Simulation summary

[r2SCAN+rVV10] α-cristobalite SiO2(101) surface with 4.9 single silanol groups per nm², band of the symmetric Mo-Cl stretch of Cl bonded to Mo (one mode per cell) at the reacting site before the step O-MoCl4* + N2H4 → O-MoCl3(NHNH2)* + HCl (earlier: MoCl5 binds at O-H and loses Cl as HCl), supercell cross-section 1.6 nm² (remark: not checked against measurements): out-of-plane IR intensity per cell = 19 km/mol